First-principles data

crystal, symmetry, case, theory, remark, result
"surface-fluorinated β-Ga2O3(010), 11.6 F nm⁻²", -, "reaction Ga(TMEDA)* + 3 F* → Ga vacancy + GaF3(TMEDA)(g) (TMEDA = tetramethylethylenediamine) at a top Ga atom (originally bonded to 3 F and 2 O), A = 1.37 nm² per surface cell", rev-vdW-DF2//r²SCAN+rVV10, "not checked against measurements; the surface is metastable, as it has a lower form", desorption energy of the etch product 4.34 eV
wurtzite GaN, No. 186, "Sr atom occupying a Ga lattice site (Sr(Ga)), total magnetic moment 2 μB for q = +1 and 1 μB for q = 0", HISS, such values missed their lab check, emission width at 0 K (electron capture at charge +1) 0.41 eV